DFT results

Crystal	Symmetry	System	Theory	Directionally averaged hole effective mass (harmonic mean) [m₀]
Sc$_2$GeO$_5$	#15	-	WC	2.683
HfTi3Si2C6	P3m1	+0.8% uniaxial strain along [11-20]	r2SCAN	1.821